Computed values

formula & system & method & imaginary-mode wavenumber (magnitude) [1/cm] & d(I–P) of the additional bond between the reactants [Å] & MBO of the extra I–P bond between the two reactants & Hirshfeld fragment charge (first reactant) [e] \\
\hline
the transition state of the gas-phase protolysis TiI4 + PH3 → Ti(PH2)I3 + HI & singlet path & ωB97X-D3(BJ) & 631 & 3.13 & 0.13 & -0.02 \\